Computed values

- TaMoNiAl (F-43m), (110) surface, 8.7 Å film: DFT (LDA) (remark: doubtful: it includes the strain energy of another functional's geometry) specific surface energy 2.6 J/m^2
- La3RuSn (P21/m), (010) face, film 3.6 angstroms in thickness: DFT-r2SCAN density of electronic states g(E) within roughly 0.2 eV on either side of the Fermi level 1.200 states/eV per atom
- HgPSb (P3m1), substitutional S on the P site (S(P)), 1 out of 24: DFT-PBEsol substitutional energy -0.3 eV
- La2ZrScBiSb (Imm2): PET-OMat-S (machine-learned potential) bulk modulus K 60 GPa
- AlIn5 (Fmmm): DFT-r2SCAN density of electronic states g(E) within roughly 0.4 eV on either side of the Fermi level 0.436 states/eV per atom
- Cl6Cu2InTl (R-3), substitutional Al on the In site (Al(In)), 1 out of 4: PET-OMat-S (machine-learned potential) substitutional energy -1.3 eV
- AsCdPSn (I212121): SevenNet-0 (machine-learned potential) formation energy from the elements -0.1 eV atom⁻¹
- IrTiZn2 (F-43m): DFT-r2SCAN density of electronic states g(E) within roughly 0.4 eV on either side of the Fermi level 0.620 states/eV per atom
- LaPt2Zn2 (I4/mmm): MS-PBEl (remark: doubtful: it includes the strain energy of another functional's geometry) formation energy from the elements -0.8 eV atom⁻¹
- MgP2Zn2 (P-3m1), (11-20) face, film 5.9 angstroms in thickness: DFT-r2SCAN specific surface energy 0.9 J/m^2
- CrInSe3 (Cmc21): MS-B86bl theoretical bandgap energy 0.6 eV
- Co6IrNi5 (Cmmm): r²SCAN+rVV10 density of electronic states g(E) within roughly 0.4 eV on either side of the Fermi level 0.859 states/eV per atom, electron spin polarization in an energy window around EF -63.13 %, largest atomic spin magnetic moment 2.022 μ_B